{"compound": "formation of the CoF⁺/H⁻ ion pair in electron collisions with free CoHF molecules", "method": "ωB97M-V//ωB97X-D3(BJ)", "remark": "not checked against measurements", "reaction threshold energy from thermochemistry at 0 K [eV]": 10.82}
{"compound": "I⁺ fragment ion production via e⁻ + HfCl3I → HfCl3 + I⁺ + 2e⁻ in the gas phase", "method": "PBE0-D3(BJ)//ωB97X-D3(BJ)", "remark": "not checked against measurements; includes a large, rough spin-orbit shift", "reaction threshold energy from thermochemistry at 0 K [eV]": 14.06}